Compound & Space group & Theory & Real part of the dielectric constant at a wavelength of 633 nm & ε″(633 nm) \\
\hline
Ba2PtAg & P21/m & r²SCAN & -0.13 & 12 \\
Gd2CCl & R-3m & r²SCAN & 5.8 & 3.4 \\
C15 LuFe2 & Fd-3m & r²SCAN & -2.0 & 28 \\
Ba3Pd4Ge4 & Immm & r²SCAN & -5.1 & 9.3 \\
CuAu & Imma & r²SCAN & -9.8 & 7.9 \\
Mg3Sb & Pm-3m & r²SCAN & -12 & 12 \\
ordered NbW0.75Mo0.25 & Pmmm & r²SCAN & -4.3 & 19 \\
Y4Ni2In5 & P2/m & r²SCAN & -3.8 & 15 \\
La2Zn & Pnma & r²SCAN & -10 & 27 \\
Ca3Pt2Ga4 & C2/m & r²SCAN & -4.8 & 14 \\
Ti8C3P2N3 & P-3m1 & r²SCAN & -5.9 & 15 \\
Cu8As & I4/mmm & r²SCAN & -11 & 11 \\
HfNiCuAl & F-43m & r²SCAN & -0.31 & 12 \\
SrCaMgAg & F-43m & r²SCAN & -3.3 & 7.5 \\
Y4BTe3 & Cmmm & r²SCAN+rVV10 & 3.8 & 6.4 \\
Zr3PdPt2In3 & P-62m & r²SCAN & 8.6 & 32 \\
TiNbPdZn & P4mm & r²SCAN & -7.5 & 23 \\
Y5RuPt2 & Pbam & r²SCAN & -0.21 & 16 \\
Rh2Te & Pnma & r²SCAN & 7.4 & 21 \\
Sc3Cu8In & P3m1 & r²SCAN & -6.0 & 18 \\
Zr2WRu5B2 & P4/mbm & r²SCAN & 17 & 37 \\
Y4Pd12Al & Im-3m & r²SCAN & 5.9 & 26 \\
AgMg3Se4 & Pm-3m & r²SCAN & 2.2 & 2.4 \\
Ca3Hf2NbN6 & C2/m & r²SCAN & 5.9 & 0.32 \\